Computed values

a-SiO2 with an OH site density of 4.1 sites/nm², reaction O-H* + BCl3 → O-BCl2* + HCl, 1.45 nm² cell, gas at 10 Pa
functional: transition-state theory on HSE06-D3(BJ)//r²SCAN+rVV10
remark: r2SCAN+rVV10 missed its lab check on sticking probabilities; one patch of a glass that a learned potential made; the slab has a lower form
log10 of the site-normalized net reaction rate in s⁻¹ at 150 °C, with competing channels neglected: 4.4
log10 of the site-normalized net reaction rate in s⁻¹ at 250 °C, with competing channels neglected: 4.2
log10 of the site-normalized net reaction rate in s⁻¹ at 350 °C, with competing channels neglected: 3.7
log10 of the site-normalized net reaction rate in s⁻¹ at 450 °C, with competing channels neglected: 3.3